Na₂CuSb (space group Cmcm, orthorhombic) by HSEsol -> calculated VBM–CBM gap 1.00 eV
Rb₄RuO₅ (space group C2, monoclinic) by HSE06 -> highest magnetic moment on any atom 0.91 μ_B, μ0M 0.00 T, ferromagnetic stabilization energy relative to the lowest competing magnetic order -1 meV per magnetic atom
RaBaPbTeO6 (space group I-4) by HSE06 -> V/N 16.4 A^3/atom
LuAl3SbSe5 (space group P-31m) by r2SCAN+rVV10 -> V/N 26.7 A^3/atom
WReB (space group C2/m, monoclinic) by r²SCAN -> shear modulus of elasticity 204.8 GPa, Young's modulus 519 GPa
Cs2FeTiO4 (space group I-4) by r2SCAN+U -> V/N 19.4 A^3/atom
rhodium oxyhydroxide (space group Pmn2₁, orthorhombic) by r2SCAN+rVV10 -> formation energy per atom -1.06 eV per atom
MnV₂O₇ (space group P2₁/m, monoclinic) by r2SCAN+U (remark: the magnetic order is undecided) -> highest magnetic moment on any atom 2.47 μ_B, μ0M 0.31 T, ferromagnetic stabilization energy relative to the lowest competing magnetic order 0.0 meV per magnetic atom
Sr₃CaTa₂O₉ (space group P3̄m1, trigonal) by r2SCANh -> V/N 14.0 A^3/atom
K₂Mn₂Fe₈TiO₁₇ (space group R3̄m, rhombohedral) by r2SCAN+U -> mass per unit volume 4.25 g cm⁻³, decomposition energy (negative if stable) 7 meV per atom
Li₅Sc₂Nb₂C₃ (space group P3̄m1, trigonal) by r²SCAN -> mass per unit volume 2.77 g cm⁻³, cohesion energy 4.69 eV per atom, N(EF) 0.36 per eV per atom
Th(AsO₄)Cl (space group P4/nmm, tetragonal) by r²SCAN -> net spin moment 0.00 μ_B/atom
AlSi2P5 (space group Cmc21) by r²SCAN -> net spin moment 0.00 μ_B/atom
Nb2CoB2 (space group Immm) by r²SCAN -> bulk modulus B0 275 GPa
FeInO3 (space group R3m) by r2SCAN+U+rVV10 -> calculated VBM–CBM gap 1.96 eV
LaCu₂Sn₂ (space group P4/nmm, tetragonal) by r²SCAN -> shear modulus of elasticity 26.6 GPa, Young's modulus 72 GPa